Computed values

HSE predicts that davemaoite (CaSiO3) (Pm-3m) has a lattice constant a of 3.567 Å. r²SCAN gives rhodium-site cobalt in Zn2RhBa (R3m) (1/8 substitution) a lattice constant a of 4.373 Å, a lattice constant c of 16.98 Å, a mean distance from the doped site to its 6 nearest neighbours of 2.500 Å and a change in volume per atom of -0.763 %. r2SCANh predicts that a neutral Sn vacancy (6-fold site) in Sn2Ge3SiN8 (R3m) (28-atom cell) has a calculated widest gap near the Fermi level of 0.337 eV, a net spin moment of the cell of 4 μB and a largest spin moment on one atom of 0.506 μB. r²SCAN predicts that indium-site lithium in zincblende InN (1/27 substitution) has a substitution energy of 2.91 eV. HSE predicts that a (100) film of AgAlO2 (about 11 Å thick, with Na for the outermost Ag) has a calculated smallest direct gap of 2.228 eV. HSE predicts that Cu6SrBaO8 (Immm) (remark: doubtful) has a largest spin moment on one atom of 0.649 μB. BEEF-vdW predicts that the (11-20) surface of SrIn2N2 (P63/mmc) (5.2 Å film) has a work function of 3.55 eV. GGA-PBEsol gives the AlCdSbSe (11-20) surface (R3m) (film thickness 15.2 Å) an ionization potential of 5.12 eV.